Simulation summary

1. Y2(SO4)3 (Pbcn): r2SCAN shifted to the HSE06 gap long-wavelength refractive index 1.54, ion-clamped dielectric constant 2.38, index of refraction at 589 nm 1.56, long-wavelength Δn 0.002, 589 nm birefringence 0.002, Abbe no. 67
2. tetragonal NiFeCrO4 (P4_122, tetragonal): r2SCAN+U shifted to the HSE06 gap long-wavelength refractive index 2.22, ion-clamped dielectric constant 4.94, index of refraction at 589 nm 2.33, long-wavelength Δn 0.001, 589 nm birefringence 0.004, Abbe no. 14
3. triclinic C10H5Cl2NO2 (P-1, triclinic): r2SCAN+rVV10 shifted to the HSE06 gap long-wavelength refractive index 1.91, ion-clamped dielectric constant 3.66, index of refraction at 589 nm 1.99, long-wavelength Δn 0.601, 589 nm birefringence 0.712, Abbe no. 14
4. monoclinic C14H10F6N6 (C2/c, monoclinic): r2SCAN+rVV10 shifted to the HSE06 gap long-wavelength refractive index 1.73, ion-clamped dielectric constant 2.98, index of refraction at 589 nm 1.77, long-wavelength Δn 0.342, 589 nm birefringence 0.394, Abbe no. 22
5. LaBiO3 (Pnma): r2SCAN shifted to the HSE06 gap long-wavelength refractive index 2.19, ion-clamped dielectric constant 4.78, index of refraction at 589 nm 2.26, long-wavelength Δn 0.070, 589 nm birefringence 0.078, Abbe no. 22
6. Fr2TlSbI6 (Fm-3m): r2SCAN+rVV10 shifted to the HSE06 gap long-wavelength refractive index 2.66, ion-clamped dielectric constant 7.07, index of refraction at 589 nm 3.15, optical absorption edge at 1 μm⁻¹ (direct transitions only) 1.02 eV, calculated E_onset − Eg 0.04 eV, optical absorption edge at 10 μm⁻¹ (direct transitions only) 1.83 eV
7. monoclinic KMgVCl6 (C2/c, monoclinic): r2SCAN+U+rVV10 shifted to the HSE06 gap long-wavelength refractive index 1.70, ion-clamped dielectric constant 2.90, index of refraction at 589 nm 1.74, long-wavelength Δn 0.020, 589 nm birefringence 0.024, Abbe no. 28
8. Ge3Si (P-4m2): r2SCAN shifted to the HSE06 gap long-wavelength refractive index 3.69, ion-clamped dielectric constant 13.6, index of refraction at 589 nm 4.67, long-wavelength Δn 0.005, 589 nm birefringence 0.041, optical absorption edge at 1 μm⁻¹ (direct transitions only) 1.67 eV